Simulation summary

DFT-HSE06 run on an O vacancy with added N near the interface of amorphous SiO2 on amorphous InGaZnO4, 0.8 Å into the amorphous InGaZnO4 from interface 1 (remark: one site in one model; the glass itself may hold the carrier; includes a wider rearrangement of the stack; an unsure charge correction; this method missed its lab check) finished: (+5/0) charge transition level above the a-InGaZnO4 VBM = 2.25 eV, (+5/-1) charge transition level above the a-InGaZnO4 VBM = 2.24 eV